{"formula": "alpha-Al2O3", "case": "Ga(Al)–Mg(Al) center, charge 0, spin 1/2, about C1 symmetry, nucleus: Al with 6 O at 1.83 to 2.01 Å, 1.84 Å from the atom with the most spin", "xc": "PBEsol on HSE06 geometries", "remark": "the isotropic part lacks core polarization", "isotropic ²⁷Al HFCC [MHz]": -17.2, "b(²⁷Al) = (A∥ − A_iso)/2 [MHz]": 0.53}
{"formula": "amorphous indium gallium oxide with an atomic In:Ga ratio of 1:2", "case": "metal atom (of those within 4 Å) whose 1s level changes most at interstitial H (charge +1)", "xc": "LAK on r²SCAN geometries", "remark": "such values missed their lab check, which had only other elements; a learned potential made the glass; some sites aren't minima in HSE06; some sites include a lasting rearrangement of the glass", "¹¹⁵In C_Q magnitude (mean of 11 In sites) [MHz]": 239, "minimum magnitude of the ¹¹⁵In quadrupolar coupling constant C_Q over 11 In sites [MHz]": 143, "unsigned quadrupolar coupling C_Q of the ¹¹⁵In nucleus, greatest value among 11 sites where the species is In [MHz]": 422, "1σ width of the distribution of indium-115 quadrupolar coupling (C_Q) magnitudes over 11 In sites [MHz]": 86, "site-averaged magnitude of C_Q for ¹¹⁵In coordinated to 5 O (3 sites) [MHz]": 205, "site-averaged magnitude of C_Q for ¹¹⁵In coordinated to 6 O (7 sites) [MHz]": 249}
{"formula": "baddeleyite (ZrO2)", "case": "C(O), O site, CN = 3 (Zr), d_avg = 2.09 Å, M = 1 μB (q = +5), 0 μB (q = +4), metastable at q = +5", "xc": "r²SCAN", "remark": "it has rearranged away from the named sites; one charge is never the lowest (negative U); such energies were too low in their lab check", "Eem for electron capture at q = +5 (vertical, if radiative) [eV]": 1.86}
{"formula": "cassiterite (SnO2)", "case": "Pd(Sn), total spin moment of 1 μB in the +1 charge state and 0 μB in the 0 charge state", "xc": "HISS", "configuration-coordinate difference ΔQ between the q = +1 and q = 0 equilibrium geometries [amu^½ Å]": 2.89, "largest atomic displacement between the +1 and 0 charge states [Å]": 0.15}
{"formula": "diamond cubic Si", "sg": "Fd-3m", "case": "Se on Si's site next to Sn on Si's site, charge +1, spin 1/2, about C3v symmetry", "xc": "PBEsol on HSE06 geometries", "remark": "probably depends on the cell's size", "combined contribution of all selenium atoms to the net spin magnetisation [electrons]": 0.04, "combined contribution of all silicon atoms to the net spin magnetisation [electrons]": 0.91, "combined contribution of all tin atoms to the net spin magnetisation [electrons]": 0.05}
{"formula": "bare MgO(100)", "case": "ordered monolayer of the thiol C4H10S (R-SH → RS* + H*, R = butyl, H* on a surface anion)", "xc": "rev-vdW-DF2", "remark": "not checked against measurements; a small difference, which magnifies errors; at one density or more, protons moved, so the layer isn't quite the equation's product", "reaction energy per additional molecule as coverage goes from 3.25 to 3.79 nm⁻² (negative if favourable) [eV]": -0.3, "reaction energy per additional molecule as coverage goes from 3.79 to 4.55 nm⁻² (negative if favourable) [eV]": -1.3}
{"formula": "amorphous indium gallium oxide with an atomic In:Ga ratio of 3:1", "case": "In atom (bonded to 6 O; 3.40 Å from the defect) at an O vacancy holding one H (charge +1; as H on metal; the missing O was bonded to 2 In and 2 Ga; nearest metals Ga at 1.9 Å, In at 2.3 Å, Ga at 2.4 Å, In at 2.5 Å and Ga at 3.4 Å)", "xc": "LAK on r²SCAN geometries", "remark": "such values missed their lab check, which had only other elements; a learned potential made the glass; the structure isn't a minimum in HSE06; includes a lasting rearrangement of the glass", "C_Q(¹¹⁵In) [MHz]": 79}
{"formula": "NH2 adsorbed on Ru(10-15) precovered with 2.4 Me-amd per nm²", "case": "1.69 nm² cell, Me-amd: N,N'-dimethylacetamidinate", "xc": "r²SCAN+rVV10//rev-vdW-DF2", "remark": "the same calculation in rev-vdW-DF2 missed its lab check on clean surfaces; the clean surface's cell may differ in width", "coverage-induced change in adsorption energy from the clean surface (positive if weaker) [eV]": 0.47}
{"formula": "c-BN", "case": "Mg(B)–Si(B) center, charge +1, spin 1/2, about Cs symmetry, nucleus: N with 4 B at 1.56 to 1.57 Å, 2.32 Å from the atom with the most spin", "xc": "r²SCAN on HSE06 geometries", "remark": "in a test radical the isotropic part was over 25% off the all-electron value", "isotropic part of the nitrogen-14 hyperfine tensor [MHz]": 5.89, "¹⁴N dipolar HFCC A_dip (A∥ = A_iso + 2A_dip) [MHz]": 3.98}
{"formula": "cleavage of the Si–O bond by aqueous F⁻ in the Si(OSiH3)2F-OSiH3 cluster model of SiO2", "case": "3 extra explicit H2O, [etchant] = 1 M, associative pathway", "xc": "PBE0-D3(BJ)/SMD//B3LYP-D4", "remark": "this method missed its lab check; rough, as its top isn't a saddle", "per-bond log10 TST rate (rate in s⁻¹) for 1 M etchant at T = 25 °C": -0.5}
{"formula": "α-cristobalite SiO2(101), θ(F) = 4.9 nm⁻²", "case": "ligand transfer F* + HCOOH → HCOO* + HF, which hands HCOO to a top Si atom (originally bonded to 3 O and 1 F), surface area of 1.63 nm² per cell", "xc": "r²SCAN+rVV10", "remark": "this method missed its lab check on barriers", "activation energy from the adsorbed state [eV]": 0.84, "apparent activation barrier relative to the separated reactants [eV]": 0.39, "activation energy of the reverse reaction, measured from the adsorbed products [eV]": 0.33, "overall barrier including desorption (largest rise from any state to a later one) [eV]": 1.02}
{"formula": "uncovered Ni(111) surface", "case": "reaction Ti(NMe2)4 → Ti(NMe2)3* + NMe2* (dissociative adsorption), A = 0.83 nm² per surface cell", "xc": "r²SCAN+rVV10", "remark": "crowded by its periodic images", "zero-point energy correction to the activation energy from the adsorbed state [eV]": -0.03, "zero-point correction to ETS, with the separated reactants as the zero of energy [eV]": -0.03}